First-principles data

| Compound | System | Method | Remark | Result |
|---|---|---|---|---|
| freestanding (111)-oriented film of cubic HfO2 (P-43m, 5 cation layers thick) | adsorbate-free, no symmetry breaking allowed | r²SCAN+rVV10 | not checked against measurements; keeps its phase only while its symmetry is held; the k-mesh can miss a band edge | depth of the bulk conduction band minimum below the higher of the two surface vacuum levels 2.83 eV; electron affinity measured from the bulk EC to the lower of the two surface vacuum levels 2.78 eV |
| freestanding (001)-oriented monoclinic ZrO2 (P21/c) thin film with a thickness of 6 cation layers | 27 Å² surface cell, 1 HF added to each of the top and bottom faces | r²SCAN+rVV10 | not checked against measurements; sensitive to the arrangement of H; the k-mesh can miss a band edge | average bulk-based EA of the two surfaces 3.66 eV |